Calculated properties

Formula & Symmetry & Method & Reflectance (450 nm) [%] & Reflectance (550 nm) [%] & Reflectance (633 nm) [%] & Reflectance (650 nm) [%] \\
\hline
SrZn11Ga & C2/m & r²SCAN & 77 & 77 & 76 & 76 \\
In5Mg6Sb & No. 10 & r²SCAN & 79 & 78 & 75 & 74 \\
BaNi2P3 & No. 63 & r²SCAN & 31 & 48 & 52 & 52 \\
AgCu3Ti8 & No. 123 & r²SCAN & 57 & 62 & 61 & 61 \\
Bi8INi8S & No. 75 & r²SCAN & 45 & 45 & 46 & 46 \\
Ta6O13 & C2/m & r²SCAN & 20 & 23 & 34 & 37 \\
Y2Pt3InAl4 & P-4m2 & r²SCAN & 46 & 47 & 63 & 65 \\
C2Hf3Rh2 & No. 139 & r²SCAN & 40 & 46 & 47 & 46 \\